Computed values

free-standing (211) slab of antipolar orthorhombic (Pbca) HfO2 with 5 cation layers, top and bottom surfaces each with 4 H2O added per 89 Å², Miller indices of the 10.0 × 5.2 × 5.0 Å cell
functional: r2SCAN+rVV10
remark: not checked against measurements
E_form from bulk monoclinic P21/c and free molecular H2O at 0 K: 167.1 meV per cation
energy of the uncleaved crystal above the bulk monoclinic phase (space group P21/c): 24.0 meV per cation

free-standing (110) slab of monoclinic (P21/c) ZrO2 with 8 cation layers, 4 H2O(ads) per side per cell, cell area 39 Å²
functional: r2SCAN on r2SCAN+rVV10 geometries
remark: not checked against measurements
E_form from bulk monoclinic P21/c and free molecular H2O at 0 K: -187.2 meV per cation

a free-standing (011) film of 8 cation layers cut from monoclinic (P21/c) Hf0.5Zr0.5O2, Hf and Zr in alternate planes, with 2 H2O taken up on each face per 38 Å² cell
functional: PBEsol on r2SCAN+rVV10 geometries
remark: not checked against measurements
E_form from bulk monoclinic P21/c and free molecular H2O at 0 K: 45.7 meV per cation